PET-OMat-S (machine-learned potential) predicts that a neutral Se vacancy in PtBi2Se [R-3m] (28-atom cell, from the pure elements) has a formation energy of 0.7 eV. AM05 predicts that W2RuAl5 [P4/mmm] has a N(E) within ~0.4 eV of EF of 0.590 states/eV per atom. DFT (PBEsol) predicts that a neutral Ga-on-Ag antisite defect in AlGa3Ag [P6_3mc] (periodic cell with 40 atoms) (remark: doubtful) has a N(E) within ~0.4 eV of EF of 0.333 states/eV per atom. hybrid DFT (HSE06) predicts that a neutral O interstitial in Ba3FeSn2O9 [P-3m1] (30-atom cell) has a cell spin magnetic moment of 8 μ_B. DFT (PBEsol) predicts that a thin (001)-oriented layer of SnGaMn (ca. 12 Å thick, outermost tin exchanged for germanium) has a net magnetic moment μ of 0.9 μ_B/atom. HISS predicts that the (001) surface of NiSe2 [I41/amd] (9.7 Å film) has a work function φ of 5.5 eV. BLYP predicts that Sr2MgAg3Bi4 [C222] has a N(E) within ~0.4 eV of EF of 0.156 states/eV per atom. MS-B86bl predicts that LiSbSe2 [I4_1/amd] has a mean atomic volume of 23 Å^3/atom. hybrid DFT (HSE06) gives As on the Te site (next to 3 Cd and 1 Hg) in Hg3CdMgTe5 [Cm] (substitution level 1/15) a computed widest gap in the density of states around EF of 0.487 eV and a computed gap between the highest occupied and lowest unoccupied levels of 0.000 eV. DFT (PBEsol) gives Ga3Co4Ta [I4/mmm] a N(E) within ~0.2 eV of EF of 0.391 states/eV per atom, a degree of spin polarisation around EF of 37.96 %, a polycrystalline shear modulus in the Voigt-Reuss-Hill approximation of 90.24 GPa, an E_VRH of 236.8 GPa, a stiffness matrix element C11 of 343.6 GPa and a stiffness matrix element C12 of 113.0 GPa. HSE06@PBE gives PtHf2S6 [C2/m] a computed VBM–CBM gap of 1.9 eV. optB88-vdW predicts that the (10-10) surface of BaRh2In [P63/mmc] (4.0 Å film) (remark: doubtful) has a N(E) within ~0.2 eV of EF of 1.300 states/eV per atom. DFT (r2SCAN) gives the (100) face of Ni2PtTi2 [P4/mbm] (10.1 Å thick film) a mean nearest-neighbor separation of 2.449 Å, a film thickness (nucleus to nucleus) of 8.629 Å and a closest atom–atom distance of 2.359 Å. HSEsol gives a (010) film of Ga3Al2NP4 (about 8 Å thick (on the ordered crystal's own axes), with Sb for the outermost P) an IP of 5.3 eV. PET-OMAD-S (machine-learned potential) predicts that a neutral Ga vacancy defect (site 6 of 6) in Ga6InP2As5 [Cm] (vs. pure elements, 42 atoms/cell) has a formation energy of 2.9 eV. r²SCAN+SOC predicts that Si on the Al site in AlCu2Zr5 [C2/m] (substitution level 1/4) (remark: doubtful: it includes the strain energy of another functional's geometry) has a ΔE_sub of -0.3 eV.